DFT results

1. WMoO6 (P3m1), P3m1 order with 33% unlike pairs: DFT (r2SCAN) theoretical bandgap 1.96 eV
2. SrTiO₃ (I4/m), under biaxial strain of +2% in the (001) plane: DFT (PBEsol) relative change in the (001) interplanar spacing -0.968 %
3. FeN3O3Br (P63mc), at 2 GPa: vdW-DF-C09 (remark: doubtful) direction-averaged hole mass mh (harmonic mean) 3.324 mₑ
4. TaW3SSe7 (P3m1): PET-OMAD-S (machine-learned potential) (remark: doubtful: it includes the strain energy of another functional's geometry) formation energy per atom -0.68 eV/atom
5. Sc₂CuAlO₅ (P3m1): GW (G0W0@r2SCAN) theoretical bandgap 1.22 eV
6. MnCo (R3̄m): r2SCAN+SOC (remark: not the ground state; doubtful: it includes the strain energy of another functional's geometry) relative energy E_rel vs. the CsCl-type polymorph 608.5 meV/atom
7. Al₈Pb (I4/mmm): PET-MAD-S 1.6 (machine-learned potential) B0 77 GPa
8. Hf4Pt3Au (Pm): rMS-RPBEl formation energy per atom -1.04 eV/atom
9. NbRh₂ (P6₃/mmc): DFT (r2SCAN) DOS near EF (about ±0.4 eV) 1.134 states/eV per atom
10. ordered PbSe₀.₅S₁.₅ (Pmc2₁): DFT (r2SCAN) ΔE vs. Fmm2 order -1.999 meV/atom
11. Ta₃Pt₃Cu₄ (P3m1): EAM (force field) V/N 14.1 A^3/atom
12. Zn3PrBi2 (P-3m1), +2.4% biaxial strain in the (0001) plane: PET-OMat-S (machine-learned potential) total energy per atom referenced to zero strain 4.677 meV/atom, mean biaxial stress (tension positive) 1.212 GPa
13. ScRhGe (P-62m), -0.8% uniaxial strain along [11-20]: DFT (r2SCAN) DOS near EF (about ±0.2 eV) 0.350 states/eV per atom, total energy per atom referenced to zero strain 0.601 meV/atom, σ (uniaxial, tension positive) -1.615 GPa
14. Ba₄CdO₅ (I4/m), using the Ba₄SrO₅ cell parameters: BLYP me* 0.41 mₑ
15. Cs2TeCl4Br2 (I4/mmm): DFT (LDA) formation energy per atom -1.51 eV/atom
16. ordered Zr₀.₇₅Ti₀.₂₅As (P3m1): PBEsol+DMFT largest persistent d-electron local moment in the paramagnet 0.140 μB, largest instantaneous d-shell moment m_inst 1.617 μB, mass enhancement m*/m 1.074